DFT results

Calculations on CsK2Np2O7 (space group #11) with DFT (r2SCAN) yield a magnetic moment of 0.0 μB per atom.

Calculations on Na2PaGeTe4 (space group #10) with r2SCAN+rVV10 yield a magnetic moment of 0.0 μB per atom.

Calculations on Ba12Pd6Sn (space group #204) with DFT (r2SCAN) yield a magnetic moment of 0.0 μB per atom.

Calculations on Cs5N2I4 (space group #10) with r2SCAN+rVV10 yield a magnetic moment of 0.0 μB per atom.